{"compound": "tetragonal Fe2TaAl", "space_group": "I4/mmm, No. 139", "method": "DFT-r2SCAN", "net magnetic moment μ [Bohr magnetons per atom]": 0.00}
{"compound": "orthorhombic Au8RuV7O32", "space_group": "Cmm2, No. 35", "method": "r²SCAN+U+rVV10", "net magnetic moment μ [Bohr magnetons per atom]": 0.00}
{"compound": "rhombohedral YMn2NbO6", "space_group": "R3, No. 146", "method": "DFT-r2SCAN", "shear modulus μ [GPa]": 63, "E [GPa]": 166}
{"compound": "rhombohedral Ba2NF", "space_group": "R-3m, No. 166", "method": "r²SCAN+rVV10", "ΔE_f [eV per atom]": -2.03}
{"compound": "tetragonal ordered InSb0.25P0.75", "space_group": "I-42m, No. 121", "method": "r²SCAN+rVV10", "shear modulus μ [GPa]": 30, "E [GPa]": 78}
{"compound": "rhombohedral ScWC2", "space_group": "R-3m, No. 166", "method": "DFT-r2SCAN", "mass per unit volume [g/cm³]": 9.46, "decomposition energy ΔE_d (compound minus competing phases) [meV per atom]": -18, "cohesive energy (E_coh) [eV per atom]": 7.28, "N(E_F) [per eV per atom]": 0.40}
{"compound": "orthorhombic SiC", "space_group": "Pnma, No. 62", "system": "gap: HSE06, wavelength: 589, thickness: 500", "method": "r²SCAN with independent particles and HSE06's gap, at 589 nm", "refractive index n at 589 nm (below the direct band gap)": 2.57, "Δn at 589 nm (for hν < direct E_g)": 0.062}
{"compound": "ScTi3N4", "space_group": "Cmmm", "method": "DFT-r2SCAN", "ΔE_f [eV per atom]": -2.00}
{"compound": "tetragonal Mg2TiSnAs4(114) surface", "space_group": "I-42m, No. 121", "method": "r²SCAN+rVV10", "remark": "may be polar", "E_surf [J/m2]": 0.80}
{"compound": "AgZn2AlSe4", "space_group": "I-42m", "method": "DFT-HSE06", "ΔE_f [eV per atom]": -0.81}
{"compound": "orthorhombic K2PdAs2", "space_group": "Cmcm, No. 63", "method": "the study of doping limits (r²SCAN+rVV10, against HSE06's band edges)", "n-type doping limit (E_CBM − E_F) [eV]": -0.33}
{"compound": "tetragonal Zr7RhIn2", "space_group": "P4/mmm, No. 123", "method": "DFT-r2SCAN", "net magnetic moment μ [Bohr magnetons per atom]": 0.00}
{"compound": "triclinic Li3Sr3MgGa5Al8N16", "space_group": "P1, No. 1", "method": "DFT-r2SCAN", "mass per unit volume [g/cm³]": 4.26, "decomposition energy ΔE_d (compound minus competing phases) [meV per atom]": 87, "cohesive energy (E_coh) [eV per atom]": 4.71}
{"compound": "Hf2Te", "space_group": "P4/nmm", "method": "rev-vdW-DF2", "ΔE_f [eV per atom]": -0.49}
{"compound": "Ca3MgSe4", "space_group": "Cmmm", "method": "r²SCAN+rVV10", "atomic volume [Å³ per atom]": 24.4}
{"compound": "triclinic NiPt3", "space_group": "P-1, No. 2", "method": "DFT-r2SCAN", "incompressibility [GPa]": 242}